DFT-PBE predicts that a Te atom occupying a Sb lattice site in CuAu-ordered GaAs0.5Sb0.5 (1 in 8) has a calculated ε(lowest unoccupied) − ε(highest occupied) of 0.000 eV.
DFT-r2SCAN gives ordered InP0.5As0.5 (11-20) (space group R3m) (6.3 Å film) a valence band maximum below the vacuum level of 5.28 eV.
PW91 gives a neutral Al-site vacancy in ordered AlP0.5As0.25Sb0.25 (space group P-42m) (32-atom cell, from the pure elements) (remark: doubtful: it includes the strain energy of another functional's geometry) a formation enthalpy of 3.52 eV.
DFT-r2SCAN gives a Cr atom occupying a vanadium lattice site (site 2 of 2) in C4TaTiV2 (space group P2/c) (12.5% Cr) a near-Fermi-level density of states (DOS, window half-width ≈ 0.4 eV) of 0.390 states/eV per atom, a spin polarization ratio near the Fermi energy of 0.52 %, a total magnetic moment per cell of 2.483 μ_B and a maximum spin magnetic moment on a single atom of 1.915 μ_B.
DFT (LDA) predicts that cubic BaCl2 (1 1 1) (space group Fm-3m) (8.5 Å film) (remark: doubtful: it includes the strain energy of another functional's geometry) has an E_surf of 0.33 J/m².
DFT-HSE06 predicts that the (100) surface of In2NAs (space group Pmn21) (7.8 Å film) has a valence band maximum below the vacuum level of 5.58 eV.
DFT-PBE predicts that a neutral As-on-Zn antisite in As2K4Zn (space group R-3m) (28-atom cell) has an average outward breathing displacement of the defect's nearest neighbours of -0.143 Å and a displacement d_max of the most displaced host atom of 0.326 Å.
DFT-PBE predicts that the (100) surface of TaAs2 (space group C2/m) (12.2 Å film) (remark: doubtful: it includes the strain energy of another functional's geometry) has an E_surf of 1.50 J/m².
DFT (LDA) gives ordered In0.5Al0.125Ga0.375S0.375Se0.625 (space group Pm) an electron band mass of 0.11 m₀.
DFT-PBEsol predicts that C2SiTi (11-20) (space group R3m) (9.5 Å film) has an average nearest-neighbor distance ⟨d_NN⟩ of 1.891 Å, a height difference between the highest and lowest nuclei in the film of 8.198 Å and a minimum interatomic distance of 1.807 Å.
DFT-PBEsol predicts that MgO3Ti (space group P4mm) has a Γ-point frequency of the computational cell's topmost phonon branch of 862.2 cm-1.
DFT-PBEsol predicts that CoIrSi4 (space group R-3m) has a unit cell dimension a of 3.846 Å and a lattice constant c of 19.46 Å.
DFT-HSE06 gives a sheet of HfSnSeS3 a calculated E_gap of 0.69 eV.
rev-vdW-DF2 predicts that MoSeTe (space group P-6m2) (under +1% of biaxial strain in the (0001) plane) has a unit cell dimension a of 3.449 Å and a lattice constant c of 13.47 Å.
DFT-PBE gives ordered In0.25Ga0.25Al0.5N (11-20) (space group P3m1) (6.5 Å film) a conduction band minimum below the vacuum level of 4.15 eV.
SevenNet-0 (machine-learned potential) predicts that ordered Mg0.5Zn0.5Ga0.5Al1.5O4 (space group R3m) has a ΔE_f of -2.62 eV per atom.
DFT-PBE gives a neutral Al-site vacancy in Al2Mg (space group P-3m1) (27-atom cell, Al-rich) (remark: doubtful: it includes the strain energy of another functional's geometry) a formation enthalpy of 0.76 eV.
HSE06@PBE predicts that Ga3SeS2 (space group C2/m) has a calculated E_gap of 2.03 eV.
r2SCAN+rVV10 predicts that a neutral Ge-on-S antisite (site 3 of 4) in GeS4Sb2 (space group R3m) (28-atom cell) has a calculated ε(lowest unoccupied) − ε(highest occupied) of 0.000 eV.
DFT-PBEsol predicts that C substituting for N in TiMoN2 (space group P-3m1) (1 in 18) has a unit cell dimension a of 2.840 Å, a lattice constant c of 5.529 Å, a ⟨d_NN⟩ (dopant site, 6-fold coordination) of 2.145 Å and a volume change per atom of 0.447 %.
DFT (LDA) gives the (11-20) surface of Cd2SSe (space group P3m1) (4.2 Å film) a conduction band minimum below the vacuum level of 3.86 eV.
DFT-HSE06 predicts that a free-standing 2D crystal of InSSb3Se4Te (remark: doubtful) has a conduction band minimum below the vacuum level of 4.53 eV.
mBJ predicts that a Bi atom occupying a Se lattice site (site 2 of 3) in ordered CdS0.25Se0.75 (space group P3m1) (1 in 12) (remark: doubtful: the moment doesn't fit the electron count, so bands are partly filled on this k-mesh) has a total magnetic moment per cell of 0.778 μ_B and a maximum spin magnetic moment on a single atom of 0.388 μ_B.
r2SCAN+D3(BJ) predicts that a neutral Mg-site vacancy (4-fold site) in MgO2Sn (space group P2_1/m) (32-atom cell) has a calculated largest spacing between adjacent energy levels near the Fermi level of 2.522 eV and a calculated ε(lowest unoccupied) − ε(highest occupied) of 0.030 eV.